Simulation summary

According to transition-state theory on rev-vdW-DF2//r2SCAN+rVV10, the reaction Mo(CO)6 → Mo(CO)5* + CO* at a full inhibitor layer of 2,2,6,6-tetramethyl-3,5-heptanedione (enol) (bound by Hthd → C11H19O2* + ½ H2; 1.3 per nm²) on clean tungsten (110) surface (1.48 nm² supercell, gas pressure 10 Pa) (remark: not checked against measurements; from a constrained structure, not a true saddle; its electronic state is in doubt; the rate leaves out the wait in a deeper state, so may be far too fast; the top may be a constrained point on the way into the layer; with estimated vibrations) has a log10 of the net rate per site in s⁻¹, ignoring competing reactions (150 °C) of -13.2, a log10 of the net rate per site in s⁻¹, ignoring competing reactions (250 °C) of -11.1 and a log10 of the net rate per site in s⁻¹, ignoring competing reactions (350 °C) of -9.6.
According to DFT (r2SCAN), a peroxide O-O bond arising from self-trapping of holes (net charge +2) in amorphous In-Ga-Zn-O with [In]:[Ga]:[Zn] = 3:1:2 (on atoms within a few Å of an O site at the top of the valence band, originally bonded to Zn at 1.95 Å, Zn at 2.00 Å, In at 2.08 Å, Zn at 2.39 Å) (remark: a learned potential made the glass; not checked against measurements, and a related check on crystals missed; a single hole may be bound too weakly; one site in one model; the holes would rather be in the valence band) has an effective correlation energy U of -0.59 eV.
According to HSE06 + Boltzmann transport with a constant relaxation time, Ni3CdN [Pm-3m] (r2SCAN structure) (remark: the same calculation in r2SCAN missed its lab check on Hall coefficients for a constant mean free path; the mean Hall coefficient's sign depends on the scattering that is assumed) has an ordinary weak-field Hall coefficient at 295 K (negative if electron-like) of 0.046 ×10⁻¹⁰ m³/C.
At the DFT (r2SCAN) level, Ta [Im-3m] (in tension along [100], other stresses relaxed) shows a transverse strain (along [010], at 1% tensile strain) of -0.4 %, a transverse strain (along [010], at 2.5% tensile strain) of -0.9 %, a transverse strain (along [010], at 5% tensile strain) of -1.8 %, a transverse strain (along [010], at 7.5% tensile strain) of -2.6 %, a transverse strain (along [010], at 10% tensile strain) of -3.4 % and a transverse strain (along [010], at 12.5% tensile strain) of -4.2 %.
According to TASK on r2SCAN geometries, InGaZnO4 in the R3m structure with 11.1% Si occupancy of the In positions (dopant density 1.4×10²¹ cm⁻³) (layered Ga/Zn ordering, periodically repeated neutral impurities, r2SCAN lattice of the pure host crystal, spin-orbit coupling not included) (remark: not checked against measurements) has a Fermi level above the conduction band edge of 1.242 eV.
According to PBE0-D3(BJ), gaseous GaH3(NHMe2) has a dipole moment of 4.81 D, a HOMO energy of -7.45 eV, a calculated HOMO-LUMO gap of 6.93 eV, a zero-point energy of 305.1 kJ/mol, a standard entropy at 298 K of 346 J/(mol K) and a harmonic wavenumber of the strongest infrared band of 1906 cm-1.
According to r2SCAN+rVV10, Co on S's site in free-standing monolayer 2H-MoS2 has a most stable charge with Fermi level in mid gap of 0.00 e.
At the r2SCAN + a Boltzmann size-effect model level, MgCu4In [No. 216] (monocrystalline with (001) top facet, current flow along [110], zero surface specularity) (remark: not checked against measurements; its bulk resistivity comes from a calculation that missed its lab check) shows a square-wire resistivity at 295 K (5 nm wide) of 22.8 μΩ cm, a square-wire resistivity at 295 K (10 nm wide) of 16.0 μΩ cm and a square-wire resistivity at 295 K (20 nm wide) of 12.5 μΩ cm.